Mg2TiCd (P4/mmm)
functional: DFT (PBEsol)
wavenumber of the lowest-lying optical phonon at the Brillouin zone centre (negative if imaginary): 142.8 cm^-1

Ta₃Nb₄C₂N₅ (R3m, rhombohedral), P = 8 GPa
functional: DFT (r2SCAN)
cell length a: 3.115 Å
c-axis lattice parameter: 53.28 Å
crystal density: 11.22 g cm⁻³
mean nearest-neighbor separation: 2.172 Å
shortest Nb–neighbor distance in the first coordination shell: 2.162 Å
longest center-to-vertex distance in the Nb coordination polyhedron: 2.309 Å